Calculated properties

Crystal  Space group  System  Theory  Average strain perpendicular to the loading direction [%]
pre-perovskite PbTiO3  -  ε_[001] = +1%, uniaxial  GGA-PBE  -0.456
wurtzite AlP  P63mc  +1% uniaxial strain along [11-20]  GGA-PBEsol  -0.266
wurtzite CuCl  -  ε_[1-100] = -1.6%, uniaxial  GGA-PBE  0.600
Cd5S2SeTe2  R3m  ε_[0001] = -0.75%, uniaxial  r²SCAN  0.229
HfSeTe  P3m1  ε_[1-100] = +1.5%, uniaxial  PBE+D3(BJ)  -0.264
In2NAs  R3m  -1% uniaxial strain along [0001]  r²SCAN  0.311
Rh6B2Sn5  P-62m  +1.6% uniaxial strain along [11-20]  GGA-PBEsol  -0.433
TaNbWC3  P3m1  ε_[0001] = -1.5%, uniaxial  r²SCAN  0.452